Simulation summary

1. ordered Hf<sub>0.5</sub>Zr<sub>0.5</sub>O<sub>2</sub> (Pc, No. 7), nearest-neighbor Ga<sub>Hf</sub>–V<sub>O</sub> pair, polar orthorhombic phase, Hf and Zr in alternate (001) planes, charge -2, spin 1/2, on the O site with 2 Hf and 1 Zr at a mean 2.11 Å, about C1 symmetry, nucleus: Zr with 7 O at 2.04 to 2.25 Å, 3.52 Å from the atom with the most spin: HSE (remark: hardly checked against measurements for such a metal; the orbital term is left out, and may be large; the isotropic part lacks core polarization) anisotropic component (A∥ − A<sub>iso</sub>)/2 of the ⁹¹Zr hyperfine tensor -0.80 MHz
2. m-zirconia, Rh<sub>Zr</sub>, charge -2, spin 1/2, about C1 symmetry, nucleus: Zr with 7 O at 1.98 to 2.27 Å, 3.26 Å from the atom with the most spin: HSE (remark: hardly checked against measurements for such a metal; this charge is never the stable one; the isotropic part lacks core polarization) anisotropic component (A∥ − A<sub>iso</sub>)/2 of the ⁹¹Zr hyperfine tensor 0.32 MHz